First-principles data

underdense amorphous InGaZnO<sub>4</sub> of density 5.24 g/cm³, O atom (bonded to 2 Ga and 1 Zn; 2.97 Å from the defect) at an O vacancy (charge +2; the missing O was bonded to 2 Ga and 1 Zn; nearest metals Zn at 2.8 Å, Ga at 3.0 Å, Ga at 3.1 Å, Ga at 3.1 Å and Zn at 3.1 Å); DFT-r2SCAN (remark: such values missed their lab check; a learned potential made the glass; includes a lasting rearrangement of the glass); quadrupole coupling C_Q of ¹⁷O 4.45 MHz; field-gradient asymmetry η 0.85